{"compound": "Ba2AgO3", "space_group": "Immm", "method": "LDA", "theoretical band gap [eV]": 0.0}
{"compound": "ZrMo2SiC4", "space_group": "P3m1", "system": "(10-10) in-plane biaxial strain of +1%, no out-of-plane cell relaxation", "method": "HSE06", "theoretical band gap [eV]": 0.0}
{"compound": "pyrochlore Lu2Sn2O7", "method": "PBEsol", "theoretical band gap [eV]": 2.7}
{"compound": "RuCuNiAl3", "space_group": "P3m1", "method": "optPBE-vdW", "theoretical band gap [eV]": 0.0}